DFT results

We ran r2SCAN+rVV10//rev-vdW-DF2 on the reaction HCO* → CO* + H* on Ni/Si-terminated NiSi(111) (remark: not checked against measurements) and found that its reaction energy (each species adsorbed separately) is 0.63 eV.
We ran PBE0-D3(BJ)/SMD//B3LYP-D4 with no outer waters on the aqueous conversion of [Zr(NH2O)(OH)3(H2O)2] (distorted pentagonal bipyramidal, singlet, ligand bound by 1 O on N and 1 amine N) to [Zr(NH2O)(OH)3(H2O)] (trigonal prismatic, singlet, ligand bound by 1 O on N and 1 amine N) (balanced by liquid water; ligand, in any protonation state: hydroxylamine) (remark: not checked against measurements) and found that its standard Gibbs energy change at 25 °C is -10.6 kJ/mol.
When a Zn atom (bonded to 4 O; 2.94 Å from the defect) at interstitial H (charge -1; as H on metal; nearest metals Zn at 1.8 Å, Zn at 1.9 Å, In at 2.1 Å, Zn at 2.9 Å and Zn at 3.0 Å) in amorphous InZnO_x (In/Zn = 1/3) is calculated with r2SCAN meta-GGA (remark: such values missed their lab check; a learned potential made the glass; usually not the lowest form at this charge), the quadrupole coupling C_Q of ⁶⁷Zn is -19.9 MHz and the field-gradient asymmetry η is 0.71.
When aqueous-phase Ge–H bond breaking by the OH⁻ ion in GeH(GeH3)2-H (a molecular model of germanium) (6 further explicit waters, etchant at 1 mol/L, direct path with no adduct) is calculated with r2SCAN-D4/SMD//B3LYP-D4 (remark: this method missed its lab check; ωB97M-V's barriers for Ge and SiGe are far above those from measured etch rates), the Gibbs energy barrier at 25 °C (largest rise from the reactants or any minimum reached first) is 119.5 kJ/mol and the log10 of the Eyring rate per bond in s⁻¹ (25 °C, 1 mol/L of etchant) is -8.1.
We ran PBE0-D3(BJ) on the gas-phase reaction BiH2(NHtBu) → BiH + tBuNH2 (remark: not checked against measurements; the products need a change of spin) and found that its activation enthalpy at 298 K (one step) is 134.3 kJ/mol and its activation entropy at 298 K and 1 bar (one step) is 0 J/(mol K).
We ran RPBE on the coincidence interface of Cu(111) with bcc Ta(110) (matched at 14:10 surface cells, rotated by 10.2°, Ta strained by 3.1% and -2.7%) (remark: the same calculation in r2SCAN missed its lab check; an idealized interface) and found that its work of adhesion is 2.77 J/m².
We ran r2SCAN ΔSCF on an O atom (neighbours Zn at 1.93 Å (which has 4 O), Zn at 1.96 Å (5 O), In at 2.01 Å (5 O), Zn at 2.07 Å (5 O)) in amorphous InZnO_x (In/Zn = 2/1) (defect-free, quenched sample 2) (remark: not checked against measurements; a learned potential made the glass) and found that its core-level O 1s binding-energy shift (relative to its element's mean in the defect-free film) is -0.07 eV.
We ran HSE06 hybrid DFT on Sc on Ga's site in β-Ga2O3 (C2/m) (on the 4i site with 6 O neighbours at a mean 2.00 Å, with the pure elements as reservoirs) (remark: a hybrid suits this metal reservoir poorly; not checked against measurements) and found that its formation energy with Fermi level in mid gap is -4.26 eV, its most stable charge with Fermi level in mid gap is 0.00 e and its formation energy with Fermi level at valence band top (charge 0) is -4.26 eV.
When a free-standing (111) slab of monoclinic (P21/c) HfO2 with 5 cation layers (at +3% biaxial strain, bare) is calculated with r2SCAN+rVV10 (remark: not checked against measurements), the mean bond length in cation layer 1 (counted from the surface, mean of both faces) is 2.099 Å, the mean bond length in cation layer 2 (counted from the surface, mean of both faces) is 2.139 Å and the mean bond length in cation layer 3 (counted from the surface, mean of both faces) is 2.139 Å.
When HfCl4 adsorbed on a full inhibitor layer of trimethoxy(phenyl)silane (bound by SiPh(OMe)3 → SiC9H13O3* + ½ H2; 1.3 per nm²), less one molecule per cell, on clean (110) surface of tungsten (1.48 nm² cell) is calculated with transition-state theory on r2SCAN+rVV10 (remark: not checked against measurements; with estimated vibrations), the Arrhenius activation energy of molecular desorption (250 °C) is 3.08 eV, the log10 of the prefactor of molecular desorption in s⁻¹ (250 °C) is 18.3, the log10 of the rate constant of molecular desorption in s⁻¹ (150 °C) is -18.4, the log10 of the rate constant of molecular desorption in s⁻¹ (250 °C) is -11.4 and the log10 of the rate constant of molecular desorption in s⁻¹ (350 °C) is -6.6.
When silicon incorporated on the indium sublattice (Si_In) in IGZO (ZnInGaO4) (R3m, No. 160) (ordered model, charge +1, no free-carrier scattering, 1e20 defects/cm³) is calculated with r2SCAN + T-matrix and Boltzmann transport (remark: this method missed its lab check on dopants that give free carriers; the defect's scattering is probably a little low; the real, disordered material conducts heat much less well), the lattice thermal conductivity at 300 K (perpendicular to c) is 23.7 W/(m K) and the lattice thermal conductivity at 300 K (along c) is 18.2 W/(m K).
We ran r2SCAN+rVV10 on the reaction SiH4(g) + Cl* → SiH3* + HCl(g) (exchange with a surface group; the two bonds swap partners) at a surface Si atom on Si(001)-(2×1)-Cl surface (2.36 nm² cell) and found that its zero-point correction to the adsorption energy before reaction is 0.03 eV.